Simulation summary

Task: estimate the TASK result for C on Si's site near the interface of nitrided SiO2 on the polar faces of 4H-SiC (1.9 Å into the amorphous SiO2 film, measured from interface 2 (C-polar (000-1) surface of 4H-SiC in contact with nitrided SiO2), site with 4-fold coordination to O) (remark: one site in one model; one charge is only metastable; the same calculation in HSE06 missed its lab check).
Answer: +2/+1 trap level above the valence band edge of 4H-SiC -0.08 eV